Calculated properties

Formula & Symmetry & Case & Theory & Result \\
\hline
Co2Ni3Si10 & Immm & +1.5% uniaxial strain along [100] & DFT (r2SCAN) & longest distance from Co to its first shell of neighbours 2.312 Å; mean transverse strain -0.412 % \\
Sr4CuCoN4 & C2/m & -0.5% biaxial strain in the (001) plane & DFT (r2SCAN) & longest distance from Co to its first shell of neighbours 1.668 Å; strain normal to the (001) plane 0.412 % \\
monoclinic CoV₂Se₄ & C2/m & +2% strain applied along the [100] axis & DFT (r2SCAN) & longest distance from Co to its first shell of neighbours 2.472 Å; mean transverse strain -0.380 % \\
monoclinic RuCo₂NiSi₈ & C2/m & -2% (100) biaxial strain & DFT (r2SCAN) & longest distance from Co to its first shell of neighbours 2.309 Å; strain normal to the (100) plane 2.027 % \\